Computed values

* Na3Sn, (100) film, around 10 Å in thickness: DFT (PBEsol) electronic density of states near the Fermi level (within about 0.2 eV) 0.592 states/eV per atom
* trigonal Ga5Al3N3Sb5 (space group No. 156): HSE06 hybrid DFT calculated bandgap energy 0.00 eV
* Li9Bi2Sb (space group Immm), (001) surface, 14.0 Å film: r2SCAN+D3(BJ) surface energy σ 0.74 J m⁻²
* LiFeP (space group P4/nmm), Cu substituting for Li, 25% Cu: DFT-LDA electronic density of states near the Fermi level (within about 0.4 eV) 0.572 states/eV per atom
* monoclinic Au4N3Br2Cl (space group No. 5): DFT (PBE) crystallographic density D_x 8.184 g/cm^3, mean nearest-neighbour distance 2.171 Å, a-axis length 11.64 Å, cell parameter along the b axis 5.307 Å, lattice parameter c 8.360 Å, ∠(a, c) of the conventional cell 126.3 degrees
* trigonal TaWS3Se (space group No. 156): r2SCAN meta-GGA (remark: doubtful) electronic density of states near the Fermi level (within about 0.4 eV) 0.334 states/eV per atom
* monoclinic ordered MoP0.5As1.5 (space group No. 8), Si-for-As substitution (Si(As)) (site 1 of 3), 11.1% Si doping: DFT (PBE) electronic density of states near the Fermi level (within about 0.4 eV) 0.328 states/eV per atom
* hexagonal ordered W0.8Mo0.2N (space group No. 187), neutral N vacancy (V(N)) (site 2 of 3), 40-atom simulation cell: DFT (PBEsol) average outward movement of the atoms coordinating the defect site -0.029 Å, greatest distance moved by any host atom 0.120 Å
* monoclinic Sc2S3 (scandium(III) sulfide) (space group No. 12), (010) slab, 5.5-Å-thick slab: vdW-DF-cx conduction band minimum below the vacuum level 3.66 eV
* orthorhombic Ag2S (silver sulfide) (space group No. 63), (010) slab, 13.9-Å-thick slab: r2SCAN meta-GGA valence band maximum below the vacuum level 6.09 eV
* trigonal In3GaSe2S2 (space group No. 156), Zn-for-Ga substitution (Zn(Ga)), doped at 1 in 4, biaxially strained by -3% in the (0001) plane: PBE+D3(BJ) energy of substitution 0.84 eV
* cubic YP (yttrium phosphide) (space group No. 225): rev-vdW-DF2 electronic density of states near the Fermi level (within about 0.2 eV) 0.107 states/eV per atom
* tetragonal Co2FeAl(110) surface (space group No. 123), 6.1-Å-thick slab: DFT (PBEsol) net magnetic moment μ 1.28 μB/atom
* beta-germanium nitride(0001) surface, 4.6-Å-thick slab: DFT (PBEsol) conduction band minimum below the vacuum level 5.66 eV
* 3C-SiC (space group F-43m): DFT-LDA calculated bandgap energy 1.32 eV [experimental value: band gap 2.3 eV (β (cubic, 3C))]
* hexagonal Mo3Sn(0001) surface (space group No. 194), 4.7-Å-thick slab: DFT (PBE) work function φ 4.65 eV
* monoclinic LaYTa2O8 (space group No. 5): DFT (PBE) ΔE_f -3.31 eV per atom
* orthorhombic SrZrTe6 (space group No. 38), sheet, 2 ML: vdW-DF-C09 electronic density of states near the Fermi level (within about 0.2 eV) 0.380 states/eV per atom
* ZrTi3Co4Sb4 (space group P-43m): PET-OMat-S (machine-learned potential) bulk modulus B_0 133 GPa
* cubic Sn5C3 (space group No. 215), Ga-for-Sn substitution (Ga(Sn)) (4-fold site), 1 of 20 replaced: optB86b-vdW (remark: doubtful: it includes the strain energy of another functional's geometry) energy of substitution -0.59 eV
* SrBi2O6 (space group P-31m), (11-20) surface, 8.4 Å film: r2SCAN meta-GGA surface energy σ 1.08 J m⁻²
* rhombohedral InGaSeTe (space group No. 160), sheet, 2 ML: HSE06@PBE calculated minimum direct band gap 0.823 eV
* tetragonal tin monoxide, sheet, 4 ML: vdW-DF-C09 valence band maximum below the vacuum level 4.13 eV [experimental value: SnO (P4/nmm): ionisation energy 4.65 eV (film, p-type, measured in air, photoelectron spectroscopy in air)]
* monoclinic ordered Mg0.125Zn0.875O (space group No. 6), neutral O vacancy (V(O)) (site 4 of 8), 32-atom supercell, elemental reference states: r2SCAN meta-GGA defect formation enthalpy ΔH_f 4.25 eV